PBEsol gives monoclinic GeHgTe (#12) (pressure: 1 GPa) a V/N of 27.7 Å³/atom.
PBEsol gives Pd7Al3 (C2/m) a minimum optical phonon frequency ω_min at the Γ point (imaginary modes negative) of 87.25 1/cm.
r2SCAN gives Co8InSiAl6 (Fmmm) (no spin) (remark: doubtful: it includes the strain energy of another functional's geometry) a relative energy (reference: run with ferromagnetic initial moments) of 34.52 meV per Co atom.
PET-OMat-S (machine-learned potential) predicts that tetragonal Ba3S4Sn (#123) has a ΔHf of -1.64 eV/atom.
MACE-MPA-0 (machine-learned potential) predicts that tetragonal CuMn7N2 (#123) has a modulus of rigidity (Hill average) of 89.08 GPa, a polycrystalline Young's modulus (Hill) of 224.8 GPa, an elastic stiffness constant C11 of 297.2 GPa, an elastic stiffness constant C12 of 85.18 GPa, an elastic stiffness constant C13 of 90.30 GPa and an elastic stiffness constant C33 of 289.1 GPa.
BEEF-vdW predicts that Sc2RuNi (P4/mmm) has a ΔHf of -0.61 eV/atom.
PET-OMat-S (machine-learned potential) predicts that triclinic AgHg2InS2Se2 (#1) has a modulus of rigidity (Hill average) of 15.28 GPa, a polycrystalline Young's modulus (Hill) of 41.24 GPa, a maximum zone-centre phonon frequency ω_max of the modelled cell of 275.4 1/cm, a relative energy E_rel (reference: Fmm2 ordering) of -0.343 meV per atom, a νH of 0.350 and a longitudinal sound velocity vl (polycrystalline) of 3.243 km s⁻¹.
PBEsol gives monoclinic AgCoNiSb4 (#12) a V/N of 20.0 Å³/atom.
PBEsol+DMFT gives tetragonal MgOSc2Ti (#123) a long-time d-shell moment in the paramagnet (maximum over sites) of 0.352 μ_B, a largest instantaneous d-shell magnetic moment of 1.719 μ_B and a ratio of the quasiparticle effective mass to the band mass of 1.202.
r2SCAN gives tetragonal Nb3Ni4 (#139) a V/N of 13.8 Å³/atom.
LDA predicts that monoclinic FeNb2S6 (#8) (+1.6% [010] uniaxial strain, lateral dimensions fixed) has an electron effective mass m* of 0.49 m₀.
PBEsol predicts that tetragonal CaPPd2Si (#107) (uniaxial strain ε = -0.5% along [100]) has an average DOS within approximately ±0.2 eV of the Fermi level of 0.452 states/eV per atom, a strain energy Es of 0.186 meV per atom and a uniaxial tensile stress (negative in compression) of -0.673 GPa.
LDA gives L12 Fe3Pt (under biaxial strain of +0.5% in the (111) plane) a calculated band gap of 0.00 eV.
SCAN gives orthorhombic OS3W6 (#38) (remark: doubtful: it includes the strain energy of another functional's geometry) a ΔHf of -0.13 eV/atom.
PBEsol gives tetragonal GaGeNi6 (#123) a V/N of 11.0 Å³/atom.
LDA gives monoclinic Cd2MgTe3 (#9) an electron effective mass m* of 0.09 m₀.
r2SCAN+rVV10 gives rhombohedral MnSe (manganese monoselenide) (#166) an electron effective mass m* of 0.94 m₀.
PBEsol gives tetragonal Al5Mn2Mo (#139) a magnetic moment per atom of 0.50 μB/atom.
HSE06 gives Ca2CN2H2 (P-3m1) (on the lattice of Sr2CN2H2) a bulk modulus B of 24 GPa.
HISS gives CuV2O6 (P-1) a calculated band gap of 4.38 eV.
PBEsol predicts that orthorhombic Hg3STe2 (#44) (lattice parameters set to Cd3STe2 values) has a bulk modulus B of 51 GPa.
PBEsol gives rhombohedral Cd3Mg2Se3Te2 (#160) (under biaxial strain of -1.5% in the (10-10) plane) a V/N of 29.4 Å³/atom.
r2SCAN predicts that Pt2FeCo (Imm2) has a magnetic moment per atom of 1.54 μB/atom.
MACE-MPA-0 (machine-learned potential) predicts that hexagonal GeLaPt (#194) has a V/N of 23.5 Å³/atom.
HSE06+D3 predicts that triclinic C7H9NO2Se (#1) (uniaxial strain ε = -1.2% along [001]) has a longest N–X distance (X = first-shell neighbor) of 1.026 Å and a mean lateral strain ε_lat of 0.291 %.
PET-MAD-S 1.6+D3(BJ) (machine-learned potential) gives monoclinic C4N4O4Si (#14) a V/N of 13.9 Å³/atom.
HSE06 predicts that rhombohedral H6IrY (#166) (remark: doubtful: it includes the strain energy of another functional's geometry) has a ΔHf of -0.55 eV/atom.
r2SCAN+D3(BJ) gives trigonal GaIn7S3Se5 (#156) an electron effective mass m* of 0.20 m₀.
r2SCAN predicts that 4H-SiC (P63mc) (+4.5% shear strain between [1-100] and [11-20]) has a hole effective mass (harmonic mean over directions) of 0.645 m₀, a strain energy Es of 13.66 meV per atom and a shear stress component of 9.418 GPa. When unstrained SiC (4H, P63mc) is measured, the hole mass is 1 m_e (density-of-states).
LDA gives cubic H6Na3Re (#225) an average DOS within approximately ±0.2 eV of the Fermi level of 0.448 states/eV per atom, a spin polarisation of the electronic states near the Fermi level of -100 % and a highest spin moment of any atom of 1.197 μ_B.
rev-vdW-DF2 gives trigonal HfSe6TiZr (#149) an average DOS within approximately ±0.2 eV of the Fermi level of 0.161 states/eV per atom.
r2SCAN predicts that trigonal S6SnTaTi (#156) (uniaxial strain ε = +1% along [11-20]) has an average DOS within approximately ±0.2 eV of the Fermi level of 0.313 states/eV per atom.